Simulation summary

Task: estimate the r2SCAN meta-GGA result for Cu₂Al₃ intermetallic (space group #164) (-1.6% biaxial strain in the (0001) plane) (remark: without LO-TO splitting).
Answer: top optical phonon 360 cm-1

Q: What does DFT (PBEsol) give for a 2D form of niobium tungsten telluride (NbWTe₄) (+2% uniaxial strain along a shortest lattice vector)?
A: The work function is 5.05 eV.

Q: What does SevenNet-l3i5 (machine-learned potential) give for diamond-cubic Ge (space group Fd-3m)?
A: The bulk modulus is 60 GPa.
Measurements on Ge (Fd-3m) find a bulk modulus of 76 GPa (isotropic aggregate from single-crystal data).

Task: estimate the DFT-LDA result for Ba3Y2O5F2 (space group I4/mmm) (on the lattice of Ba3In2O5F2).
Answer: mean electron mass 0.65 m_e